Simulation summary

| crystal | symmetry | case | functional | remark | result |
|---|---|---|---|---|---|
| ScGa5B2N8 | P3m1 | on the lattice of ScAl5B2N8 | HSE06 | - | computed energy band gap 3.3 eV |
| MoCu3 | Pm-3n | - | optB88-vdW | - | net spin moment 0.7 μ_B/atom |
| Fe6Ga2N | P4/mmm | biaxial ε∥ = +1.6%, (001) plane | HSE06 | - | net spin moment 1.7 μ_B/atom |
| Ir7In | Fm-3m | keeping the Pt7In lattice | PBEsol+SOC | doubtful | average DOS within approximately ±0.2 eV of the Fermi level 1.018 states/eV per atom |